First-principles data

ThSi2-type YSi₂ (I4₁/amd, tetragonal), absolute temperature 300 K by DFT (r2SCAN) -> cubic forces at classical thermal displacements percent of harmonic 22, four phonon percent of heat carrying phonons scattering 4, tunnelling percent of conductivity 6
2H-GaAs by DFT (r2SCAN) -> strongest Raman line 253 cm-1, strongest Raman line percent of area 60, strongest Raman line efficiency 1700 ×10⁻⁹ per cm per sr, total Raman efficiency 2800 ×10⁻⁹ per cm per sr, mean electronic permittivity 11.08; vs measured: GaAs (F-43m): electronic permittivity 11.1 (square of high-frequency refractive index)
Ca₄BiSbO (I4mm, tetragonal) by r2SCAN+rVV10 -> rms displacement along one axis at 298 K (Ca) 0.101 Å, rms displacement along one axis at 298 K (Bi) 0.091 Å, rms displacement along one axis at 298 K (Sb) 0.091 Å, rms displacement along one axis at 298 K (O) 0.118 Å
Ba2(NO3)(OH)3 (P-62m) by DFT (r2SCAN) -> static dielectric constant 8.8
NaBaPdH3 (P63/mmc) by DFT (r2SCAN) -> energy above hull 0.0 meV/atom, cohesive energy 2.88 eV/atom, density 4.64 g/cm³
Y₃In₃ZrSe₈ (R3̄m, rhombohedral), electrons as charge carriers by HSE06 + SOC -> Seebeck coefficient at 300 K (doping 1e+18 per cm³) -511 μV/K, Seebeck coefficient at 300 K (doping 1e+19 per cm³) -314 μV/K, Seebeck coefficient at 300 K (doping 1e+20 per cm³) -127 μV/K, Seebeck coefficient at 300 K (doping 1e+21 per cm³) -35 μV/K
HfSn₂F₈ (C2/m, monoclinic) by r2SCAN+rVV10 -> formation energy -3.16 eV/atom
cristobalite-like GeSe₂ (I4̄2d, tetragonal), electrons as charge carriers by PBEsol on HSE06 bands + SOC -> drift mobility at 300 K 34 cm²/(V s), weighted mobility at 300 K 37 cm²/(V s), diffusion coefficient at 300 K 0.88 cm²/s, momentum relaxation time at 300 K 13 fs, acoustic branches share of resistance to nearest 5 percent 5, conductivity mass at 300 K 0.69 m_e